DFT results

SiClN(CH3)2(ads) → SiN(CH3)2(ads) + Cl(ads) on Ni-terminated δ-Ni2Si(100) (axes b < a < c); harmonic transition-state theory on optB88-vdW//rev-vdW-DF2 (remark: the same calculation in rev-vdW-DF2 missed its lab check on barriers); base-10 logarithm of the forward reaction rate constant in s⁻¹ at 200 °C: 9.7; base-10 logarithm of the forward reaction rate constant in s⁻¹ at 300 °C: 10.4; base-10 logarithm of the forward reaction rate constant in s⁻¹ at 400 °C: 10.9; log10 of the backward rate constant in site⁻¹ s⁻¹ at 300 °C and unit coverages: 10.3
*CH3C(CH)CH3 → *CH3C(C)CH3 + *H over W(110); harmonic transition-state theory on r²SCAN+rVV10//rev-vdW-DF2 (remark: the same calculation in rev-vdW-DF2 missed its lab check on barriers); base-10 logarithm of the forward reaction rate constant in s⁻¹ at 200 °C: 10.4; base-10 logarithm of the forward reaction rate constant in s⁻¹ at 300 °C: 10.9; base-10 logarithm of the forward reaction rate constant in s⁻¹ at 400 °C: 11.3; log10 of the backward rate constant in site⁻¹ s⁻¹ at 300 °C and unit coverages: 4.3
the reaction CH3CH2CH3* → CH3CH2CH2* + H* on Ru(10-15); harmonic transition-state theory on rev-vdW-DF2 (remark: this method missed its lab check on barriers); base-10 logarithm of the forward reaction rate constant in s⁻¹ at 200 °C: 8.8; base-10 logarithm of the forward reaction rate constant in s⁻¹ at 300 °C: 9.4; base-10 logarithm of the forward reaction rate constant in s⁻¹ at 400 °C: 9.8; log10 of the backward rate constant in site⁻¹ s⁻¹ at 300 °C and unit coverages: 5.2; log10 of the reaction probability per gas-surface collision at 300 °C: -1.0
reaction SiOCH(CH2N(CH3)2)(CH3)* → dmap* + Si* on Cu(111), dmap: 1-dimethylamino-2-propoxide; harmonic transition-state theory on rev-vdW-DF2 (remark: this method missed its lab check on barriers); base-10 logarithm of the forward reaction rate constant in s⁻¹ at 200 °C: 0.7; base-10 logarithm of the forward reaction rate constant in s⁻¹ at 300 °C: 2.8; base-10 logarithm of the forward reaction rate constant in s⁻¹ at 400 °C: 4.3; log10 of the backward rate constant in site⁻¹ s⁻¹ at 300 °C and unit coverages: 9.5